Calculated properties

pristine InP(110), reaction Si2H6(g) → SiH3* + SiH3* (dissociative adsorption; SiH3 goes to the In atom and SiH3 to the P atom) at two bonded surface atoms (bare In and bare P), calculated in a cell of 1.47 square nanometers
functional: rev-vdW-DF2//r2SCAN+rVV10
remark: not checked against measurements
ΔE_ads of the pre-reaction complex (negative when bound): -0.58 eV
reaction energy ΔE (separated reactants → product): -1.13 eV

surface reaction HCOOH_ads → COOH_ads + H_ads on Mo(321) with 3.0 × 10¹⁴ cm⁻² of preadsorbed (CH3)3CN, 1.67 nm² of surface per periodic cell
functional: harmonic transition-state theory on optB88-vdW//rev-vdW-DF2
remark: the same calculation in rev-vdW-DF2 missed its lab check on clean surfaces' barriers; the layer has a lower arrangement that the search missed; counts from the reactant's rearranged layer; the search may have missed a lower arrangement of the layer; any barrier to entering the layer is left out
common logarithm of the reaction probability per surface collision from the gas phase at 300 °C, layer blocking not included: 0.0